monoclinic Ge2HfN4 in Pm, +3% (010) biaxial strain
functional: HSE06@PBE
calculated direct gap E_g,dir: 2.454 eV

rhombohedral ordered Cd0.5Hg0.5ZrS3 in R32, -0.8% (0001) biaxial strain
functional: DFT (LDA)
calculated direct gap E_g,dir: 1.137 eV